crystal  symmetry  case  theory  remark  result  experimental value
trigonal AlMo2 (10-11)  P-3m1, #164  film 11.0 angstroms in thickness  PET-MAD-S 1.6 (machine-learned potential)  -  surface energy per unit area 2.87 J/m2  -
BaMgO2  P3121  -  SevenNet-0 (machine-learned potential)  -  K_0 74 GPa  -
orthorhombic Zn4Ni3Pt  Pmmm, #47  neutral Ni vacancy defect (VNi) (next to 2 Ni, 2 Pt and 8 Zn), 32-atom supercell  HISS  doubtful: the average over energy may be far from the value at the Fermi level itself, and can even change the other way  DOS within ~0.4 eV of E_F 0.216 states/eV per atom  -
triclinic RaI4  P-1, #2  -  SCAN+rVV10  -  computed bandgap 1.80 eV  -
rhombohedral Al3InP2Sb2  R3m, #160  -  DFT-PBEsol  without LO-TO splitting  highest Γ-point phonon frequency 423 cm⁻¹  -
NbW8  I4/mmm  (100) surface, 4.8 Å film  HSE12  -  DOS within ~0.2 eV of E_F 0.783 states/eV per atom  -
trigonal Zr2S3  P-31c, #163  neutral Zr vacancy defect (VZr) (site 3 of 3), Zr-rich limit, 40-atom supercell  MS0  doubtful: it includes the strain energy of another functional's geometry  defect formation energy 2.74 eV  -
InNbZr2  -  (110) surface slab, about 12 Å thick, with lead in place of the outermost indium  DFT-HSE06  -  vacuum work function 4.32 eV  -
CdSb2  I4122  Pb substituting for Sb, 1 in 16  DFT-HSE06  -  computed HOMO-LUMO energy gap ΔE_HL 0.000 eV  -
orthorhombic NbTiHf2Si8  C222, #21  -  r2SCAN+SOC  -  DOS within ~0.4 eV of E_F 0.253 states/eV per atom  -
trigonal Hf4SSe6Te  P3m1, #156  -  r2SCAN+D3(BJ)  -  DOS within ~0.4 eV of E_F 0.176 states/eV per atom  -
monoclinic Ga2HgSe2Te2  C2, #5  S atom occupying a Te lattice site (STe), substituted fraction x = 1/10  DFT-r2SCAN  -  unit-cell edge length a 8.362 angstrom; length of lattice vector b 11.21 angstrom; lattice constant c 5.968 angstrom; average distance from the impurity site to the 3 nearest atoms 2.416 angstrom; change in average atomic volume -1.716 %  -
CeSb  Fm-3m  (110) surface, 11.1 Å film  DFT-HSE06  -  computed bandgap 0.00 eV  bulk CeSb (Fm-3m): band gap 0 eV (a metal, no gap)
monoclinic Pd8Pt2Rh (001)  C2/m, #12  film 17.7 angstroms in thickness  r2SCAN+SOC  -  DOS within ~0.2 eV of E_F 1.787 states/eV per atom  -
Ta2MnFe  Fm-3m  (110) surface, 4.3 Å film  mBEEF  -  net magnetization 0.61 Bohr magnetons per atom  -
monoclinic Au4Ti  C2/m, #12  Ge atom occupying an Au lattice site (GeAu), substituted fraction x = 1/24  DFT-r2SCAN  -  DOS within ~0.4 eV of E_F 0.602 states/eV per atom  -